Simulation summary

SevenNet-l3i5 (machine-learned potential) gives CoCu5Ni2 intermetallic in #139 a min. optical phonon freq. at Γ (imag. as negative) of 125.2 1/cm.

r2SCAN gives Au2InPd7Sn2 intermetallic in #8 a formation energy from the elements of -0.35 eV atom⁻¹.

HSE06 predicts that HgMg2SSe2 in #36 (in the Cd2HgSSe2 lattice) has a calculated energy gap of 2.27 eV.

rVV10 gives AsS2 in #166 a DOS near EF (about ±0.2 eV) of 0.597 states/eV per atom.

r²SCAN+D3(BJ) predicts that Ca2Al2Te5 in P-3m1 has a hole conductivity effective mass (directional harmonic mean) of 0.498 m₀, a shear modulus (VRH average) of 15.35 GPa, an E_Hill of 38.97 GPa, a C11 of 61.19 GPa and a C12 of 23.43 GPa.

r²SCAN0 gives C4H9PO4S in #7 a calculated smallest direct gap of 6.421 eV.

PBEsol predicts that MnSnGe in I4mm has a calculated energy gap of 0.00 eV.

SevenNet-l3i5 (machine-learned potential) gives YLu3Cu4C4 (yttrium lutetium copper carbide) in #38 a ΔE vs. I-42m order of 0.086 meV per atom.

AM05 gives Fe7Co intermetallic in #166 a DOS near EF (about ±0.2 eV) of 0.849 states/eV per atom, a spin polarisation in the vicinity of the Fermi level of 32.78 % and a max. atomic spin moment ms of 2.418 μB.

PET-OMat-S (machine-learned potential) gives LaAg4In intermetallic in #65 (remark: without LO-TO splitting) a maximum zone-center phonon frequency (no LO-TO splitting) of 185 1/cm.

PBEsol predicts that LaZn3Al intermetallic in #107 (pressurized to 4 GPa) has a DOS near EF (about ±0.2 eV) of 0.435 states/eV per atom.

PBEsol gives Pb2Hg4SSe5 in P3m1 a formation energy from the elements of -0.24 eV atom⁻¹.

SCAN+rVV10 gives RhPdAs in P4/nmm a calculated energy gap of 0.00 eV.

LDA predicts that LiBSe2 in #122 (-1.5% uniaxial deformation along [001]) has a mean atomic volume of 16.9 Å^3/atom.

AM05 predicts that MgHf2B6 (magnesium hafnium boride) in #191 (in the MgNb2B6 lattice) has a calculated energy gap of 0.00 eV.

r2SCAN gives Rh5Al3 intermetallic in #65 ((010) in-plane biaxial strain of +1%) a longest center-to-vertex distance in the Rh coordination polyhedron of 3.219 Å and a lattice strain perpendicular to the (010) planes of -0.884 %.

BLYP predicts that SrIrIn in Pnma has a mean atomic volume of 25.7 Å^3/atom.

PBEsol+SOC predicts that Ti2NiAl3 intermetallic in #166 has a calculated energy gap of 0.00 eV.

PBEsol+DMFT gives SrCu2O3 (strontium copper oxide) in #59 (pressurized to 10 GPa) a calculated energy gap of 1.08 eV.

r2SCAN gives Nb3CoNi2Si3 (niobium cobalt nickel silicide) in #156 a ρ of 6.572 g/cm3, a nearest-neighbor distance averaged over all atoms of 2.395 Å, a cell length a of 3.849 Å, a lattice constant c of 10.62 Å and an average distance from the Nb site to the atoms in its nearest-neighbour shell of 2.614 Å.

r2SCAN gives HfRuFeGe (hafnium ruthenium iron germanide) in #216 an onset of the high-absorption region (α ≥ 10/μm) of 1.183 eV, a R(589 nm) of 53.82 %, an imaginary refractive index (589 nm) of 2.406 and a RI at 193 nm of 1.741.

WC gives Pt3Ni intermetallic in #123 (-0.8% uniaxial deformation along [001]) a DOS near EF (about ±0.2 eV) of 1.532 states/eV per atom, a mean Fermi velocity ⟨vF⟩ of 3.262 10⁵ m/s, a spin polarisation in the vicinity of the Fermi level of -13.90 % and a max. atomic spin moment ms of 0.670 μB.

PET-MAD-S 1.6 (machine-learned potential) gives Sc4AgZn2Al in C2/m (C2/m order) a shear modulus (VRH average) of 42.82 GPa, an E_Hill of 107.6 GPa, a highest Γ-point phonon frequency of the simulation cell of 290.5 1/cm, a ΔE vs. R-3m order of -0.062 meV per atom, a Poisson's ratio (Hill) of 0.257 and a longitudinal wave speed cL in a polycrystal of 5.211 km s⁻¹.

r2SCAN gives Na2GaH5 (sodium gallium hydride) in #123 a calculated smallest direct gap of 1.132 eV.

rev-vdW-DF2 predicts that NbMoSe4 in P-3m1 has a mean atomic volume of 21.2 Å^3/atom.

r²SCAN+rVV10 gives Ge2Ga2Te5 in #164 (biaxially strained by +1% in the (0001) plane, cell otherwise fixed) (remark: doubtful) an E_strained − E_unstrained of 1.654 meV per atom.

optB88-vdW gives Nb3Ru intermetallic in #223 a DOS near EF (about ±0.2 eV) of 0.758 states/eV per atom.

PBEsol predicts that HfZr intermetallic in #187 has a mean atomic volume of 22.0 Å^3/atom.

HSE06 predicts that Cs3KF4 (cesium potassium fluoride) in #160 has a formation energy from the elements of -2.71 eV atom⁻¹.

PBEsol predicts that Na2AlGaS4 (sodium aluminum gallium sulfide) in #5 has a formation energy from the elements of -1.05 eV atom⁻¹.

optB88-vdW predicts that Ca2Ir4ZnGe3 (calcium iridium zinc germanide) in #115 has a DOS near EF (about ±0.2 eV) of 0.353 states/eV per atom.

rVV10 predicts that C10H12O8 in P-1 (at 1.5 GPa) (remark: without LO-TO splitting) has a maximum zone-center phonon frequency (no LO-TO splitting) of 3142 1/cm.